With AM05, we obtain for AsBe3La2P3 (P-6m2, no. 187) (remark: doubtful: it includes the strain energy of another functional's geometry) a mixing enthalpy with respect to P-6m2 Be3La2P4 and P-6m2 Be3La2As4 of -1.053 meV/atom. Calculations on As2Be3La2P2 (Amm2, no. 38) with DFT-PBEsol (remark: doubtful: it includes the strain energy of another functional's geometry) yield a mixing enthalpy with respect to P-6m2 Be3La2P4 and P-6m2 Be3La2As4 of -3.677 meV/atom.